* Pca21 Sr:ZrO2 (6.25% Sr on the cation sublattice, 3.12% compensating V_O on the O sublattice, dopants filling adjacent (001) cation planes in sequence), stress-free, Zr30Sr2O62 cell: HSE (remark: not checked against measurements) Hill bulk modulus 198 GPa, Hill shear modulus 90 GPa
* Mo3Al (Pm-3n, #223), hop of a host Mo atom into an adjacent Mo vacancy, 3.03 Å jump with fractional vector -0.25, 0.5, -0.25: PBEsol + a wind-force scattering model (remark: the same calculation in r2SCAN missed its lab check; its sign is often wrong in transition metals) electron-wind coefficient K, the wind's effective charge times the resistivity (negative if pushed along the electron flow) (current along the jump) -231 μΩ cm
* one Fe atom on free-standing monolayer 1T-TiS2 with two S vacancies, one in each face and as close as they can be: RPBE on r2SCAN+rVV10 geometries (remark: not checked against measurements; the empty opening is metastable) barrier to pass through the sheet from its deepest site 1.53 eV
* monoclinic HfO2 (P2_1/c, #14), iron in an interstitial position (Fe_{i}), charge -1, spin 1/2, about C1 symmetry, nucleus: Hf with 7 O at 2.05 to 2.30 Å and 1 Fe at 2.62 Å, 2.62 Å from the atom with the most spin: DD-PBE0 on HSE06 geometries (remark: hardly checked against measurements for such a metal; the orbital term is left out, and may be large; the isotropic part lacks core polarization) isotropic ¹⁷⁷Hf hyperfine coupling a -19.9 MHz, axial ¹⁷⁷Hf hyperfine coupling b (A∥ = a + 2b) -2.99 MHz
* amorphous indium gallium zinc oxide with an atomic ratio of In:Ga:Zn = 3:2:1, O atom (bonded to 3 In and 1 Ga; 3.51 Å from the defect) at interstitial H (charge +1; as a hydroxyl; nearest metals Ga at 2.4 Å, In at 2.6 Å, Zn at 2.6 Å, Ga at 2.8 Å and In at 3.1 Å): LAK on r2SCAN geometries (remark: such values missed their lab check; a learned potential made the glass) quadrupole coupling C_Q of ¹⁷O -2.72 MHz
* amorphous SiOC (9 at.% C, no H, modeled as Si42C10O64), one HCl molecule: transition-state theory on rev-vdW-DF2 on r2SCAN+rVV10 geometries (remark: not checked against measurements; the glass is a bond-switching model; for the intact gas, which may also react with the glass; uncertain by an order of magnitude or more; a real film may be far more permeable; in some cells the top is approximate, as no saddle converged) log10 of the permeability in mol/(m s Pa) (dilute gas, 200 °C, median over 5 cells) -24.0, log10 of the permeability in mol/(m s Pa) (dilute gas, 400 °C, median over 5 cells) -21.5, log10 of the permeability in mol/(m s Pa) (dilute gas, 900 °C, median over 5 cells) -18.9
* the gas-phase oxidative addition Co(CO)3 + Si2H6 → Co(SiH3)2(CO)3: transition-state theory with Eckart tunneling on ωB97M-V//ωB97X-D3(BJ) (remark: this method missed its lab check on rates; overstated, as the saddle lies below the reactants; may be far slower at low pressure) log10 of the reaction probability per collision (100 °C, high-pressure limit) -2.2, log10 of the reaction probability per collision (200 °C, high-pressure limit) -2.8, log10 of the reaction probability per collision (300 °C, high-pressure limit) -3.1, log10 of the reaction probability per collision (400 °C, high-pressure limit) -3.4
* fluorinated silica glass (SiOF) at 7 at.% F (simulated as Si36F8O68), reaction Si-F + HCl → Si-Cl + HF of one molecule with one Si-F bond, at one 1.58 Å bond picked for a low product, with the attacked Si bonded to 1 F and 3 O, and the leaving F to 1 Si, in the product: r2SCAN+rVV10 (remark: the glass is a bond-switching model) distance from the attacked Si to the molecule's Cl 2.02 Å